Simulation summary

r2SCAN molecular dynamics gives the recoil ejection of H2O from the surface of rearranged form of amorphous SiO2 with OH, then modified (added HF: 4.1 per nm²) (kick along the outward normal to the group H2O as a whole, which has no covalent bonds to the surface and whose H is outermost, 1.45 nm² cell at 0 K, one trajectory after a recoil of 1.048 eV) (remark: may be off, as the trajectory didn't conserve energy well; a learned potential made the glass) a magnetic moment within the H2O's atomic spheres (at 143.8 fs) of 0.00 μB.